DFT results

Ge2SbS3 [P-1], V_{S}^{0} center (next to 1 Ge and 2 Sb), 36-atom host supercell, chemical potentials taken from the elemental phases
functional: DFT (LDA)
remark: doubtful: it includes the strain energy of another functional's geometry
formation enthalpy: 1.56 eV

ordered Ge0.75Si0.25 [P2_1/m], (110) slab, 10.1 Å layer with hydrogen surface passivation
functional: DFT-PBEsol
ionisation energy: 4.55 eV

ordered W0.375Mo0.625 [Im-3m], Fe_{Mo} center (next to 8 Mo), on 1 of 20 sublattice sites
functional: PET-OMat-S (machine-learned potential)
energy of substitution: 0.85 eV

Ca3SiO4Br2 [P-1]
functional: r2SCAN+rVV10
effective mass of electrons: 0.39 m_e

CrZn6 [I4/mmm], Al_{Zn} center (site 1 of 2), on 1 of 24 sublattice sites
functional: DFT-HSE06
DOS within ~0.4 eV of EF: 0.253 states/eV per atom
spin polarization P close to the Fermi level: -3.67 %
total spin magnetic moment of the cell: 0.302 Bohr magnetons
maximum local spin moment: 3.357 Bohr magnetons

IrRh7 [Fm-3m], Ni_{Ir} center, on 1 of 4 sublattice sites
functional: DFT-HSE06
remark: doubtful: it includes the strain energy of another functional's geometry
energy of substitution: 0.31 eV

Sc3RuCo2Sn3 [P-62m], (10-10) slab, 12.8 Å thick
functional: PET-OMat-S (machine-learned potential)
surface energy γ: 1.34 J m-2

MnRh5Cu2 [I4/mmm], (100) slab, 9.4 Å thick
functional: DFT-r2SCAN
remark: doubtful
magnetic moment: 0.31 Bohr magnetons per atom